Calculated properties

When a two-dimensional structure of dithallium oxide is calculated with PBEsol+D3(BJ), the calculated bandgap energy is 0.6 eV.

When a two-dimensional structure of Ga2TeSe (bilayer, 180° twist, Te above a hollow site) is calculated with HSE06, the calculated bandgap energy is 1.6 eV.